First-principles data

According to PBE+D3(BJ), WMoSTe2Se (Pmn21, orthorhombic) has a longest Mo bond length in the first coordination shell of 2.720 Å.
At the DFT-r2SCAN level, WMo (Cmme, orthorhombic) (+1% biaxial strain in the (100) plane) shows a longest Mo bond length in the first coordination shell of 2.753 Å and a (100) out-of-plane strain of -0.759 %.
According to DFT-PBEsol, NbMoO5 (Amm2, orthorhombic) (-1.5% uniaxial strain along [001]) has a longest Mo bond length in the first coordination shell of 2.063 Å and a mean transverse strain ε_trans of 0.410 %.
At the DFT-PBE level, MoAg (Cmmm, orthorhombic) (+1% uniaxial strain along [001]) shows a longest Mo bond length in the first coordination shell of 3.328 Å and a mean transverse strain ε_trans of -0.281 %.
At the DFT-PBEsol level, W2MoSi6 (C222, orthorhombic) (+0.5% biaxial strain in the (100) plane) shows a longest Mo bond length in the first coordination shell of 2.685 Å and a (100) out-of-plane strain of -0.246 %.
At the DFT-PBEsol level, Mo5B6 (Cmmm, orthorhombic) (+1% biaxial strain in the (010) plane) shows a longest Mo bond length in the first coordination shell of 2.481 Å and a (010) out-of-plane strain of -0.740 %.
At the PBE+D3(BJ) level, W3MoS8 (Imm2, orthorhombic) (-2% biaxial strain in the (010) plane) shows a longest Mo bond length in the first coordination shell of 2.393 Å and a (010) out-of-plane strain of 0.670 %.
According to DFT-PBE, Mo2C (Pbcn, orthorhombic) (-3% uniaxial strain along [100]) has a longest Mo bond length in the first coordination shell of 2.126 Å and a mean transverse strain ε_trans of 1.030 %.